First-principles data

Formula & Space group & Case & Functional & Remark & Result \\
\hline
monoclinic HfO$_2$ & #14 & S–Zr complex (SO–ZrHf), charge 0, on the O site with 3 Hf at 2.04 to 2.14 Å, atom: Hf with 6 O at 2.04 to 2.33 Å and 1 S at 2.37 Å, 2.4 Å from the defect & PBEsol ΔSCF on r2SCAN geometries & such values missed their lab check, which had only other elements; the frozen core may make Hf's shifts 10 to 20% too large & Hf 4f XPS chemical shift relative to the defect-free host -0.26 eV \\
HfSiO4 & I41/amd & vacancy of O next to interstitial H, charge -1, atom: Hf with 1 H at 1.92 Å and 7 O at 2.15 to 2.53 Å, 1.8 Å from the defect & PBEsol ΔSCF on r2SCAN geometries & such values missed their lab check, which had only other elements; the frozen core may make Hf's shifts 10 to 20% too large & Hf 4f XPS chemical shift relative to the defect-free host -1.04 eV \\
amorphous HfO2 on monolayer MoS2 & - & Hf atom (bonded to 5 O at 1.97 to 2.25 Å and 1 F at 2.07 Å; bonded to the added F; 2.2 Å into the amorphous HfO2 from the interface) at an O vacancy with added F (charge +1; 1.0 Å into the amorphous HfO2 from the interface) in a stack & PBEsol ΔSCF on HSE06+D3(BJ) geometries & atoms' shifts narrowly missed their lab check; one small model of the interface; the frozen core made Hf's shifts 21% too large in test molecules & Hf 4f CLS vs. the same atom with the defect absent 0.74 eV; initial-state term of ΔE$_B$(Hf 4f) relative to the same atom in the defect-free model 0.67 eV; final-state component of the Hf 4f CLS vs. the same atom in the defect-free cell 0.07 eV \\
HfO$_2$ on (001)-oriented Si & - & Hf atom (bonded to 5 O at 1.99 to 2.24 Å; 2.1 Å from the defect's centre; 3.0 Å into the amorphous HfO2 from the interface) at an O vacancy (charge 0; 3.2 Å into the amorphous HfO2 from the interface) in a stack & PBEsol ΔSCF on HSE06 geometries & atoms' shifts narrowly missed their lab check; one small model of the interface; the frozen core made Hf's shifts 21% too large in test molecules & E$_B$ − ⟨E$_B$⟩ for Hf 4f (average taken inside the amorphous HfO$_2$ without the defect) -0.49 eV; initial-state Hf 4f CLS vs. the mean line of the defect-free a-HfO$_2$ interior 0.03 eV; final-state contribution to the Hf 4f core-level shift relative to the mean line inside defect-free amorphous HfO$_2$ -0.52 eV \\
wurtzite AlN & P63mc & Hf on Al's site next to Mg on Al's site, charge 0, atom: Hf with 5 N at 1.98 to 2.92 Å, part of the defect & PBEsol ΔSCF on r2SCAN geometries & such values missed their lab check, which had only other elements; the frozen core may make Hf's shifts 10 to 20% too large & Hf 4f XPS chemical shift vs. Hf on the Al site (q = +1) -0.64 eV \\
orthorhombic Hf0.5Zr0.5O2(100) on amorphous SiO2 & - & Hf atom (bonded to 6 O at 1.92 to 2.62 Å; 2.4 Å from the defect's centre; 1.3 Å into the orthorhombic Hf0.5Zr0.5O2 from the interface) at an O vacancy (charge -2; 3.0 Å into the orthorhombic Hf0.5Zr0.5O2 from the interface) in a stack & PBEsol ΔSCF on HSE06 geometries & atoms' shifts narrowly missed their lab check; one small model of the interface; the alloy is an ordered stand-in; the frozen core made Hf's shifts 21% too large in test molecules & Hf 4f CLS vs. the same atom with the defect absent -1.27 eV; initial-state term of ΔE$_B$(Hf 4f) relative to the same atom in the defect-free model -0.86 eV; final-state component of the Hf 4f CLS vs. the same atom in the defect-free cell -0.41 eV \\
HfO2/SiO2 on Si(110) & - & Hf atom (bonded to 5 O at 1.98 to 2.15 Å; 2.0 Å from the defect's centre; 0.2 Å into the amorphous SiO2 from the SiO2/HfO2 interface nearest the channel's upper face) at an O vacancy (charge 0; 1.5 Å into the amorphous HfO2 from the SiO2/HfO2 interface nearest the channel's upper face) in a stack & HSE06 ΔSCF & atoms' shifts narrowly missed their lab check; one small model of the interface; without the defect, a final state kept from drawing electrons into an empty level; a final state kept from drawing electrons into an empty level; the frozen core made Hf's shifts 21% too large in test molecules & Hf 4f CLS vs. the same atom with the defect absent -0.64 eV \\
ordered Hf$_{0.5}$Zr$_{0.5}$O$_2$ & #7 & Sc–H complex ($\mathrm{Sc_{Hf}}$–$\mathrm{H_{i}}$), polar orthorhombic phase, Hf and Zr in alternate (001) planes, charge -2, atom: Hf with 1 H at 2.00 Å and 7 O at 2.07 to 2.43 Å, 2.0 Å from the defect & HSE06 ΔSCF on r2SCAN geometries & such values missed their lab check, which had only other elements; the frozen core may make Hf's shifts 10 to 20% too large & Hf 4f XPS chemical shift relative to the defect-free host -0.45 eV \\
a-HfO$_2$/a-In$_3$GaZn$_2$O$_8$ stack & - & Hf atom (bonded to 6 O at 1.94 to 2.68 Å; 3.2 Å from the defect's centre; 4.7 Å into the amorphous HfO2 from the interface) at an O vacancy (charge 0; 5.5 Å into the amorphous HfO2 from the interface) in a stack & r2SCAN ΔSCF on HSE06 geometries & atoms' shifts narrowly missed their lab check; one small model of the interface; the frozen core made Hf's shifts 21% too large in test molecules & E$_B$ − ⟨E$_B$⟩ for Hf 4f (average taken inside the amorphous HfO$_2$ without the defect) -0.51 eV \\
W(110)–monoclinic HfO$_2$(010)–W(110) junction with O added at an areal density of 5.6 nm⁻² & - & Hf atom (bonded to 6 O at 1.96 to 2.61 Å; 2.8 Å from the defect's centre; 2.8 Å into the monoclinic HfO2(010) from the electrode's outer plane) at an O vacancy (3.9 Å into the monoclinic HfO2(010) from the electrode's outer plane) in a stack & LAK ΔSCF on r2SCAN geometries & atoms' shifts narrowly missed their lab check; one small model of the interface; includes a wider rearrangement of the stack; a final state screened by an electron from the metal, up to 1 eV under the poorly screened one; the shift's zero is unsure by a few tenths of an eV; the frozen core made Hf's shifts 21% too large in test molecules & Hf 4f XPS chemical shift relative to the average binding energy 3–5.5 Å from the metal electrode in defect-free monoclinic HfO$_2$(010) -0.98 eV \\